DFT results

substitutional P on a Ti site at the C54 TiSi₂(001)/Ta-terminated WC-type TaN(0001) coincidence interface, one solute per 1.38 nm² of interface, 7:19 surface-cell match, rotation angle 4.2°, TaN under -1.2% and -1.8% in-plane strain, a shortest, c longest by DFT (r2SCAN) (remark: not checked against measurements; an idealized interface, with no sites tried inside the TaN; the host has moments that may be an artifact; may depend strongly on the coverage; the conductor would break within itself first) -> E_seg at the TaN fracture surface vs. a bulk TiSi₂ substitutional site (negative = bound) -5.87 eV
B replacing Si at the N-terminated TiN(111)/C54 TiSi₂(001) coincidence interface, one solute per 1.38 nm² of interface, 7:19 surface-cell match, rotation angle 4.2°, TiN under -3.1% and -3.6% in-plane strain, a shortest, c longest by DFT (r2SCAN) (remark: not checked against measurements; an idealized interface, with no sites tried inside the TiN; may depend strongly on the coverage; the host has moments that may be an artifact; the conductor would break within itself first; the fracture surfaces are metastable) -> free-surface segregation energy from a substitutional site in bulk TiSi₂ (negative if bound), solute on the TiSi₂ fracture surface -1.86 eV
Mn substituting for Ti at the coincidence interface of C54 TiSi2(001) with bcc Ta(110), one solute atom per 1.18 nm², matched at 6:15 surface cells, rotated by 10.7°, Ta strained by 1.6% and 0.2%, with a the shortest axis and c the longest by DFT (r2SCAN) (remark: not checked against measurements; an idealized interface, with no sites tried inside the Ta; the conductor would break within itself first) -> free-surface segregation energy from a substitutional site in bulk TiSi₂ (negative if bound), solute on the TiSi₂ fracture surface -1.05 eV